Q: What does r2SCAN give for HfTa2C3 (No. 71) (remark: doubtful: it includes the strain energy of another functional's geometry)?
A: The energy relative to the composition-weighted average of TaC and HfC in their Fm-3m forms is -33.31 meV/atom.